| Crystal | Case | Method | Remark | Result |
|---|---|---|---|---|
| clean Si(100)-p(2×2) (buckled dimers) + 13.5 F/nm² | one impact of a neutral 25 eV Kr atom, along the surface normal, aiming point 0.1 Å from the uppermost Si atom, trajectory missing F 0.8 Å above the top by 1.30 Å and F 0.6 Å above the top by 1.50 Å, 0 K slab, depth d > 0 below the host's highest atom, d < 0 above it | r2SCAN molecular dynamics | one trajectory, not a mean | ΔE_pot(t = 1.3 fs) -0.03 eV; ΔE_pot(t = 9.8 fs) 0.16 eV; ΔE_pot(t = 18.5 fs) 1.75 eV; ΔE_pot(t = 27.9 fs) 6.69 eV; ΔE_pot(t = 34.7 fs) 10.26 eV; ΔE_pot(t = 46 fs) 12.06 eV |
| fluorinated monoclinic HfO2(001), with 7.6 bridging F per nm², then modified (added HF: 0.9 per nm²) | recoil ejection of HfF from the surface, 14.12 eV kick of the HfF group as a whole away from the surface along its normal, attached through 4 Hf-O and 2 Hf-F bonds, Hf 1.74 Å below the topmost atom, 1.06 nm² cell at 0 K, one trajectory | r2SCAN molecular dynamics | may be off, as the trajectory didn't conserve energy well | ΔE_pot(t = 14.8 fs) 1.24 eV; ΔE_pot(t = 29.8 fs) 2.41 eV; ΔE_pot(t = 46.3 fs) 3.90 eV; ΔE_pot(t = 64.3 fs) 5.87 eV; ΔE_pot(t = 88.3 fs) 7.20 eV; ΔE_pot(t = 119.8 fs) 8.28 eV |
| rearranged form of amorphous Si3N4 with NH2 and NH | one impact of a neutral 50 eV Ar atom, incident at 75° from the normal, on a line that passes 0.93 Å from H 0.8 Å below the top and 1.55 Å from N 1.4 Å below the top, slab at 0 K, depths below the host's highest atom, negative above it | r2SCAN molecular dynamics | one trajectory, not a mean; a learned potential made the glass | ΔE_pot(t = 176.7 fs) 3.67 eV |
| bare a-Al2O3 surface | one impact of a neutral 15 eV Ar atom, normal incidence, aimed 0.1 Å from the highest atom (O), path passing 0.10 Å from O at the top and 1.49 Å from Al 0.5 Å below the top, slab at 0 K, depth below the host's highest atom (negative above) | r2SCAN molecular dynamics | the total energy wasn't well conserved; one trajectory, not a mean; a learned potential made the glass | ΔE_pot(t = 97.1 fs) 8.94 eV; ΔE_pot(t = 138.9 fs) 9.27 eV; ΔE_pot(t = 180.9 fs) 7.41 eV; ΔE_pot(t = 222.9 fs) 6.88 eV; ΔE_pot(t = 264.9 fs) 6.54 eV; ΔE_pot(t = 306.9 fs) 6.24 eV |
| Br-modified Mo(110) (7.2 Br nm⁻² added to the bare surface) | recoil ejection of MoBr from the surface, collective kick of the MoBr unit (shared ligands in) along the surface normal, outward, 10 Mo–Mo, 1 Mo–Br and 2 Br–Mo bonds to the surface, Mo at −2.07 Å relative to the highest atom, 0.84 nm² cell, 0 K, one 11.04 eV trajectory | r2SCAN molecular dynamics | - | ΔE_pot(t = 15.76 fs) 1.16 eV; ΔE_pot(t = 32.77 fs) 3.22 eV; ΔE_pot(t = 51.35 fs) 3.95 eV; ΔE_pot(t = 71.94 fs) 4.68 eV; ΔE_pot(t = 99 fs) 5.92 eV; ΔE_pot(t = 128.31 fs) 6.90 eV |